Simulation summary

## K<sub>3</sub>CuTe<sub>2</sub> [No. 167]
r2SCAN+rVV10 results
density: 3.04 g/cm³
energy above competing phases: 58 meV/atom
cohesive energy: 2.88 eV/atom

## Ti3B8O6N8 [P3]
r2SCAN meta-GGA results
density: 2.77 g/cm³
energy above competing phases: 70 meV/atom
cohesive energy: 6.75 eV/atom

## Ca4Al2Sb2Se3 [P63/mmc]
r2SCAN meta-GGA results
density: 3.85 g/cm³
energy above competing phases: 24 meV/atom
cohesive energy: 4.07 eV/atom

## Ta<sub>4</sub>V<sub>3</sub>B<sub>4</sub>C<sub>4</sub> [No. 71]
DFT (PBEsol) results
density: 10.94 g/cm³
energy above competing phases: -19 meV/atom
states at Fermi level: 0.19 per eV per atom

## Zr<sub>6</sub>GeSb [No. 81]
r2SCAN meta-GGA results
density: 6.94 g/cm³
energy above competing phases: 23 meV/atom
cohesive energy: 5.65 eV/atom
states at Fermi level: 0.83 per eV per atom

## TbNiZn [Pnma]
r2SCAN meta-GGA results
density: 8.96 g/cm³
energy above competing phases: -4 meV/atom
states at Fermi level: 0.59 per eV per atom

## Ca<sub>2</sub>Ni<sub>3</sub> [No. 166]
r2SCAN meta-GGA results
density: 3.81 g/cm³
energy above competing phases: 29 meV/atom
cohesive energy: 3.71 eV/atom
states at Fermi level: 0.71 per eV per atom

## BeCoAlO<sub>4</sub> [No. 91]
r2SCAN meta-GGA results
density: 4.67 g/cm³
energy above competing phases: 26 meV/atom
cohesive energy: 5.85 eV/atom